Calculated properties

Compound, Space group, System, Theory, Remark, Result
trigonal Ni2Al3, P-3m1, "interstitial P (P_i), most stable site, P taken from PH3 with release of H2", PBEsol on rescaled r2SCAN geometries, not checked against measurements, solution energy without ZPE correction 0.56 eV; solution energy E_sol with r²SCAN ZPE 0.38 eV
hexagonal MoC, P-6m2, Ir atom occupying a Mo lattice site (IrMo), optB86b-vdW on r2SCAN geometries, not checked against measurements, dissolution energy of Ir with elemental bulk Ir and Mo as reference states 1.54 eV
cubic Fe, Im-3m, "interstitial B (B_i), ferromagnetic, most stable site, B next to 6 Fe, B taken from α-rhombohedral B", r2SCAN on rescaled RPBE geometries, the same calculation in RPBE missed its lab check on heats of solution; this functional tends to overestimate metals' moments, solution energy without ZPE correction 0.71 eV
tetragonal Ti2CN, I41/amd, "Be atom occupying a Ti lattice site (BeTi), an ordered alloy", PBEsol on r2SCAN geometries, not checked against measurements, dissolution energy of Be with elemental bulk Be and Ti as reference states 3.79 eV
interstitially incorporated Mo in amorphous ZrSiO4, -, "charge +5, Fermi level at mid-gap, mean over cells' lowest sites", r2SCAN+rVV10 on r2SCAN geometries, not checked against measurements; a learned potential made the glass, solution energy referenced to bulk Mo 1.89 eV; solution energy referenced to the isolated Mo atom -4.09 eV
hexagonal Ti5Si3, P63/mcm, "interstitial F (F_i), most stable site, F next to 6 Ti, F taken from F2 gas", r2SCAN, not checked against measurements, solution energy without ZPE correction -4.25 eV; ZPE-corrected solution energy -4.24 eV
Ti2AlN, P63/mmc, "interstitial Cl, most stable site, Cl next to 2 Ti and 3 Al, Cl taken from Cl2 gas", PBEsol on rescaled r2SCAN geometries, not checked against measurements, solution energy without ZPE correction 1.80 eV; solution energy E_sol with r²SCAN ZPE 1.84 eV
hexagonal NbSi2, P6222, Ni atom occupying a Si lattice site (NiSi), PBEsol on r2SCAN geometries, not checked against measurements, dissolution energy of Ni with elemental bulk Ni and Si as reference states 1.08 eV